Computed values

[AM05] PtPdNi3 [C2/m], neutral Pd-on-Ni antisite (next to 10 Ni and 2 Pt), 30-atom cell: density of states N(E) averaged over approximately E_F ± 0.4 eV = 1.515 states/eV per atom, spin polarisation of the electronic states near the Fermi level = -53.37 %, M_tot per cell = 16.43 μ_B, highest spin moment of any atom = 0.795 μ_B
[TASK] Cu2 Te1 Y2 [P-6m2]: density of states N(E) averaged over approximately E_F ± 0.4 eV = 0.535 states/eV per atom
[DFT (r2SCAN)] HfCo4Al3 [P4/mmm], neutral Al vacancy (site 3 of 3), 32-atom cell: density of states N(E) averaged over approximately E_F ± 0.4 eV = 0.434 states/eV per atom, spin polarisation of the electronic states near the Fermi level = 40.46 %, M_tot per cell = 2.951 μ_B, highest spin moment of any atom = 0.390 μ_B
[AM05] Y5Al3C4 [P4/mbm]: density of states N(E) averaged over approximately E_F ± 0.4 eV = 0.351 states/eV per atom
[r2SCAN+SOC] Ba2 Cu1 Ge3 [Fmmm]: density of states N(E) averaged over approximately E_F ± 0.4 eV = 0.300 states/eV per atom
[DFT (PBEsol)] Fe9 La1 Nb2 [C2/m], Hf incorporated on the Nb sublattice (Hf_Nb), 1-in-6 replacement: density of states N(E) averaged over approximately E_F ± 0.4 eV = 1.143 states/eV per atom, spin polarisation of the electronic states near the Fermi level = -16.84 %, M_tot per cell = 40.6 μ_B, highest spin moment of any atom = 2.160 μ_B
[hybrid DFT (HSE06)] Mg1 Pd4 Pt4 [I4/mmm]: density of states N(E) averaged over approximately E_F ± 0.4 eV = 0.659 states/eV per atom
[rev-vdW-DF2] Ni1 Si4 Ti1 [C2/m], neutral Ni on the Si site (Ni_Si) (next to 3 Si and 4 Ti), 36-atom supercell: density of states N(E) averaged over approximately E_F ± 0.4 eV = 0.410 states/eV per atom
[hybrid DFT (HSE06)] Ag1 Ir1 Mo5 Ti1 [Pmm2], neutral missing Ag atom (V_Ag), 32-atom supercell: density of states N(E) averaged over approximately E_F ± 0.4 eV = 0.709 states/eV per atom
[DFT (PBEsol)] SrRh4Si3 [P4/mmm], neutral Sr vacancy, 32-atom cell: density of states N(E) averaged over approximately E_F ± 0.4 eV = 0.385 states/eV per atom
[HISS] Cr3 V1 [P4/mmm]: density of states N(E) averaged over approximately E_F ± 0.4 eV = 0.422 states/eV per atom
[LAK] Cd1 Ge1 Li2 [Fm-3m], neutral Cd on the Li site (Cd_Li), 32-atom supercell: density of states N(E) averaged over approximately E_F ± 0.4 eV = 0.224 states/eV per atom
[r2SCAN+rVV10] Ge1 Mn3 Ta2 [P6_3/mmc]: density of states N(E) averaged over approximately E_F ± 0.4 eV = 0.755 states/eV per atom, spin polarisation of the electronic states near the Fermi level = 20.56 %, highest spin moment of any atom = 1.761 μ_B
[LDA+U] paramontroseite VO2 [Pnma]: density of states N(E) averaged over approximately E_F ± 0.4 eV = 0.038 states/eV per atom, spin polarisation of the electronic states near the Fermi level = 99.99 %, highest spin moment of any atom = 1.050 μ_B
[DFT (r2SCAN)] Mo2 Rh1 Ti2 [I4/mmm], Mn incorporated on the Mo sublattice (Mn_Mo), 1-in-10 replacement: density of states N(E) averaged over approximately E_F ± 0.4 eV = 0.545 states/eV per atom
[HSEsol+SOC] Ni2CuSn [Pmmm]: density of states N(E) averaged over approximately E_F ± 0.4 eV = 0.388 states/eV per atom
[DFT-LDA] Ir4 Mg1 Y1 [F-43m], neutral Y on the Ir site (Y_Ir), 24-atom supercell: density of states N(E) averaged over approximately E_F ± 0.4 eV = 0.735 states/eV per atom
[r2SCAN+rVV10] Ce1 Ni2 Si2 [I4/mmm]: density of states N(E) averaged over approximately E_F ± 0.4 eV = 1.311 states/eV per atom
[hybrid DFT (HSE06)] Cu1 Pt1 Zn3 [C2/c], Cd incorporated on the Cu sublattice (Cd_Cu), 1-in-6 replacement: density of states N(E) averaged over approximately E_F ± 0.4 eV = 0.232 states/eV per atom
[DFT (PBEsol)] Sc3Zn4Si2 [P31m], Ge substituting for Si, 1 in 6: density of states N(E) averaged over approximately E_F ± 0.4 eV = 0.369 states/eV per atom
[OFR2] Mg1 O1 Sc3 [Pm-3m], neutral missing Sc atom (V_Sc), 40-atom supercell: density of states N(E) averaged over approximately E_F ± 0.4 eV = 0.712 states/eV per atom
[DFT (r2SCAN)] Ge9 Sn5 [Cm]: density of states N(E) averaged over approximately E_F ± 0.4 eV = 0.050 states/eV per atom
[vdW-DF-cx] Bi1 N1 Y2 [P4/nmm]: density of states N(E) averaged over approximately E_F ± 0.4 eV = 0.139 states/eV per atom
[DFT (PBEsol)] Cu3 Pt1 Zn4 [Pmma], neutral C at an interstitial site (C_i), 32-atom supercell: density of states N(E) averaged over approximately E_F ± 0.4 eV = 0.284 states/eV per atom